Simulation summary

According to OFR2, Ga substituting for Zn (GaZn) in ZnNi2Se4 in #141 (1 of 4 replaced) (remark: doubtful: it includes the strain energy of another functional's geometry) has a substitutional energy of 0.01 eV.
According to r²SCAN+rVV10, the (110) TiMoN surface in #109 (5.9 Å thick film) has an E_vac − E_F of 3.61 eV.
According to DFT (PBEsol), Y5ScCu4 in P4/mmm (remark: without LO-TO splitting) has a highest phonon wavenumber at q = 0 (without LO–TO splitting) of 172 1/cm.
At the DFT (PBEsol) level, a neutral O interstitial defect (O_i) in KAgSiF6 in #149 (27-site supercell) shows a total spin magnetic moment of the cell of 2 μ_B and a max. atomic spin moment m_s of 0.942 μ_B.